Calculated properties

r2SCAN+rVV10 run on Si(100)-(2×1), with one Cl on each dimer atom, Si2H6 adsorbed, 1.18 nm² cell (remark: a lower, reacted state exists) finished: shortest distance from the molecule's Si to the surface's Cl = 3.67 Å